Simulation summary

## Mn5Zn [Cmmm]
PBEsol results
frequency of the lowest Γ-point optical mode (negative values denote imaginary frequencies): 173.4 cm^-1

## Sr₂NiPd [P6₃/mmc]
MACE-MPA-0 (machine-learned potential) results
frequency of the lowest Γ-point optical mode (negative values denote imaginary frequencies): 19.65 cm^-1